r2SCAN with HSE06 band edges gives Mg_Sn in MgSnN2 (I-42d) (remark: further charges may be stable) an ε(-1/-2) − E_v of 1.41 eV and an E_c − ε(-1/-2) of 0.77 eV. HSE06 gives H_i in NaLuS2 (R-3m) an ε(+1/-1) − E_v of 2.12 eV and an E_c − ε(+1/-1) of 1.15 eV. HSE06 predicts that Co on W's site in 2H-WSe2 (P63/mmc) has an ε(0/-1) − E_v of 0.71 eV, an E_c − ε(0/-1) of 0.81 eV, an ε(-1/-2) − E_v of 0.99 eV and an E_c − ε(-1/-2) of 0.53 eV. r2SCAN+rVV10 with HSE06 band edges gives Bi_Ga in Bi3GaS6 (Cmc21) (remark: further charges may be stable) an ε(+2/+1) − E_v of 0.59 eV, an E_c − ε(+2/+1) of 1.55 eV, an ε(+1/0) − E_v of 0.65 eV and an E_c − ε(+1/0) of 1.49 eV. r2SCAN with HSE06 band edges gives N_O in reidite (ZrSiO4) an ε(+3/+2) − E_v of 0.96 eV, an E_c − ε(+3/+2) of 5.02 eV, an ε(+2/+1) − E_v of 1.26 eV, an E_c − ε(+2/+1) of 4.72 eV, an ε(+1/0) − E_v of 1.30 eV and an E_c − ε(+1/0) of 4.68 eV. r2SCAN with HSE06 band edges predicts that O_As in boron subarsenide (B6As) has an ε(+1/0) − E_v of 0.72 eV, an E_c − ε(+1/0) of 2.68 eV, an ε(0/-1) − E_v of 2.31 eV and an E_c − ε(0/-1) of 1.09 eV. PBE0 gives the C_N-Vac_B complex in c-BN (remark: C_N–v_B(-3) may not be converged; C_N–v_B can rearrange into a lower defect) an ε(-2/-3) − E_v of 4.69 eV. r2SCAN+rVV10 with HSE06 band edges gives N on O's site in Sn2O3 (R-3) an ε(0/-1) − E_v of 0.92 eV and an E_c − ε(0/-1) of 2.29 eV. HSE06 gives interstitial Te in Zn2TeSe (R3m) an ε(+1/0) − E_v of 0.05 eV and an E_c − ε(+1/0) of 1.50 eV. r2SCAN+rVV10 with HSE06 band edges gives F_Se in ordered AgGa0.5Al0.5Se2 (I-4) an ε(+1/-1) − E_v of 1.09 eV and an E_c − ε(+1/-1) of 0.79 eV. r2SCAN with HSE06 band edges gives Co_Al in kyanite-type Al2GeO5 (lattice site 2i, frac. coords [0.04, 0.32, 0.3]) an ε(+1/0) − E_v of 1.44 eV, an E_c − ε(+1/0) of 4.60 eV, an ε(0/-1) − E_v of 3.88 eV and an E_c − ε(0/-1) of 2.15 eV. DD-RSH-CAM gives Vac_P in CdSnP2 chalcopyrite an ε(+1/0) − E_v of 0.63 eV, an E_c − ε(+1/0) of 0.60 eV, an ε(0/-1) − E_v of 0.88 eV and an E_c − ε(0/-1) of 0.35 eV.